Calculated properties

| crystal | symmetry | method | volume [Å³ per atom] |
|---|---|---|---|
| Bi2Ti2O7 | Fd-3m | DFT-r2SCAN | 12.5 |